Au5In(110) surface (P2/m) (film 5.7 angstroms in thickness) was studied in r2SCAN meta-GGA (remark: doubtful: the cells may differ in a second way, such as a distortion that only some of them made, so their differences needn't come from the stated change), where its electronic density of states near the Fermi level (within about 0.2 eV) equals 0.265 states/eV per atom.
Within HSE06 hybrid DFT, the (010) surface of Y3Zn2Al3 (Cmcm) (10.5 Å film) is found to have an electronic density of states near the Fermi level (within about 0.2 eV) of 0.389 states/eV per atom.